Simulation summary

We ran r2SCAN molecular dynamics on the recoil ejection of O from the surface of initially bare TiN(100), then modified (N replaced by O: 8.4 per nm²) (9.712 eV O recoil perpendicular to and away from the surface, site 0.18 Å below the outermost atom, 5 O–Ti surface bonds, cell area 0.71 nm², 0 K, one run) and found that its force pulling the O back (at 49.93 fs) is 0.66 eV/Å and its force pulling the O back (at 60.57 fs) is 0.25 eV/Å.
When the recoil ejection of O from the surface of α-cristobalite SiO2(101) with 4.9 single silanols per nm² (12.07 eV O recoil perpendicular to and away from the surface, site 1.50 Å below the outermost atom, 2 O–Si surface bonds, cell area 1.63 nm², 0 K, one run) is calculated with r2SCAN molecular dynamics, the force pulling the O back (at 4.57 fs) is 6.06 eV/Å, the force pulling the O back (at 9.87 fs) is 7.76 eV/Å, the force pulling the O back (at 15.67 fs) is 5.29 eV/Å, the force pulling the O back (at 26.07 fs) is 1.79 eV/Å, the force pulling the O back (at 38.07 fs) is 1.21 eV/Å and the force pulling the O back (at 53.07 fs) is 0.69 eV/Å.
We ran r2SCAN molecular dynamics on the recoil ejection of O from the surface of rearranged form of bare β-Ga2O3(010) (kick along the outward normal to the O atom, which has 2 O-Ga bonds to the surface and is outermost, 1.37 nm² cell at 0 K, one trajectory after a recoil of 8.276 eV) and found that its force pulling the O back (at 73.04 fs) is 0.39 eV/Å.
We ran r2SCAN molecular dynamics on the recoil ejection of O from the surface of bare (100)-oriented MgO surface (individual trajectory of oxygen recoiling perpendicularly outward from the very top of the slab, initial kinetic energy 11.16 eV, 5 O–Mg bonds to the surface, 0 K, 1.41 nm² cell) and found that its force pulling the O back (at 4.7 fs) is 2.56 eV/Å, its force pulling the O back (at 9.7 fs) is 4.12 eV/Å, its force pulling the O back (at 14.36 fs) is 4.48 eV/Å, its force pulling the O back (at 20.94 fs) is 3.47 eV/Å, its force pulling the O back (at 29.06 fs) is 2.40 eV/Å and its force pulling the O back (at 37.31 fs) is 1.68 eV/Å.
We ran r2SCAN molecular dynamics on the recoil ejection of O from the surface of fluorinated monoclinic HfO2(001), with 7.6 bridging F per nm² (kick along the outward normal to the O atom, which has 2 O-Hf bonds to the surface and lies 0.21 Å below the highest atom, 1.06 nm² cell at 0 K, one trajectory after a recoil of 10.74 eV) and found that its force pulling the O back (at 4.87 fs) is 5.96 eV/Å, its force pulling the O back (at 10.62 fs) is 6.27 eV/Å, its force pulling the O back (at 16.82 fs) is 3.26 eV/Å, its force pulling the O back (at 26.09 fs) is 1.67 eV/Å, its force pulling the O back (at 37.24 fs) is 1.08 eV/Å and its force pulling the O back (at 50.46 fs) is 0.58 eV/Å.
When the recoil ejection of O from the surface of bare α-Al2O3(0001) (kick 25° from the outward normal at a random open azimuth to the O atom, which has 3 O-Al bonds to the surface and lies 0.14 Å below the highest atom, 1.37 nm² cell at 0 K, one trajectory after a recoil of 14.09 eV) is calculated with r2SCAN molecular dynamics, the force pulling the O back (at 44.97 fs) is 1.48 eV/Å, the force pulling the O back (at 55.71 fs) is 1.06 eV/Å, the force pulling the O back (at 69.5 fs) is 0.61 eV/Å and the force pulling the O back (at 86.57 fs) is 0.31 eV/Å.